Computed values

Calculations on CrSSe (P3m1, trigonal) (+1% biaxial strain in the (0001) plane, other dimensions held) with rev-vdW-DF2 yield a calculated band gap of 0.0 eV.

Calculations on YSc₃In₂N₆ (Cm, monoclinic) (-2.25% uniaxial strain along [100], other dimensions held) with PBE yield a calculated smallest direct gap of 1.009 eV.